Simulation summary

DFT (PBEsol) predicts that Sc2Sr3O6 [I4/mmm] (-2.4% (001) biaxial strain) has a lowest optical phonon at the zone centre (negative if imaginary) of 77.16 cm⁻¹, a mean electronic relative permittivity of 4.120, a long-wavelength refractive index (mean over directions) of 2.030 and a birefringence (extraordinary less ordinary index) of -0.023. DFT (r2SCAN) predicts that MgGeN2 [R3m] (uniaxial [0001] strain of +1%) has a lattice constant a of 3.194 Å, a lattice constant c of 16.31 Å, a density of 4.319 g/cm³, a mean distance to the nearest neighbour of 1.877 Å, a shortest distance from Ge to its first shell of neighbours of 1.760 Å and a longest distance from Ge to its first shell of neighbours of 1.760 Å. As measured, unstrained MgGeN2 (Pna21) has a density of 4.41 g/cm³ (X-ray density, X-ray powder diffraction).